{"compound": "MgWIr2", "space_group": "P4/mmm", "method": "DFT-r2SCAN", "magnetic moment [μB/atom]": 0.0}
{"compound": "AcOCl", "space_group": "P4/nmm", "method": "DFT-r2SCAN", "magnetic moment [μB/atom]": 0.0}